Compound	Space group	System	Theory	Electron deformation potential [eV]
La6O12Te	R-3, No. 148	temperature: 900, bands: hse06, carriers: electrons, doping: 19	strained cells' levels (r2SCAN, without spin-orbit coupling)	2.0